DFT results

Task: estimate the DD-PBE0 on HSE06 geometries result for Ge replacing Al next to an Al vacancy defect in alpha-alumina in R-3c, no. 167 (charge 0, spin 1, about C1 symmetry, nucleus: O with 3 Al at 1.87 to 1.94 Å, with the most spin, mean of 2 alike) (remark: the ground state is unsure).
Answer: ¹⁷O isotropic hyperfine coupling constant -29.0 MHz, ¹⁷O anisotropic HFCC A<sub>aniso</sub> (A∥ = A<sub>iso</sub> + 2A_aniso) -63.9 MHz, oxygen-17 quadrupole coupling constant (QCC) -13.9 MHz and integrated spin magnetization in the atom's Voronoi volume 0.828 electrons

Task: estimate the HSE06 result for As on Si's site next to F on O's site in alpha-quartz SiO2 in P3221 (charge -1, spin 1/2, about C1 symmetry, nucleus: O with 1 Si at 1.60 Å and 1 As at 1.83 Å, 1.83 Å from the atom with the most spin) (remark: this charge is never the stable one).
Answer: ¹⁷O isotropic hyperfine coupling constant -3.34 MHz, ¹⁷O anisotropic HFCC A<sub>aniso</sub> (A∥ = A<sub>iso</sub> + 2A_aniso) -7.06 MHz, oxygen-17 quadrupole coupling constant (QCC) -6.56 MHz, asymmetry of the EFG tensor 0.56, integrated spin magnetization in the atom's Voronoi volume 0.045 electrons and s-orbital spin population in the atom's PAW sphere 0.001 electrons